PBE+D3(BJ) gives SnSSe [P2_1/m] an a-axis length of 8.806 Å, a lattice parameter b of 3.754 Å, a c-axis lattice parameter of 8.811 Å, a mass density of 5.259 g/cc, an avg. NN distance rNN of 2.629 Å and an angle between the a and c axes of the conventional cell of 95.03 degrees.